Computed values

When PbFCl-type calcium hydride chloride [P4/nmm, #129] is calculated with r2SCAN+rVV10, the mass density is 2.59 g/cm^3, the formation energy with respect to competing phases is -42 meV atom⁻¹ and the cohesive energy (E_coh) is 3.76 eV/atom. When it is measured, the density is 2.45 g/cm³ (PbClF type, 298 K).
We ran an optimally tuned hybrid (PBE-based) on Li2PbGeS4 [I-42m] and found that its tuned short-range exact-exchange admixture is 27.0 % and its position variance ⟨r²⟩ − ⟨r⟩² of the tuning Wannier function is 3.68 Å².